DFT results

crystal, space group, theory, remark, "energy of mixing ΔE_mix (reference states: Cd2GeSiP4 and Cd2GeSiAs4, both in space group I-4) [meV/atom]"
Cd2GeSiAsP3, P1, DFT-HSE06, doubtful: it includes the strain energy of another functional's geometry, 3.275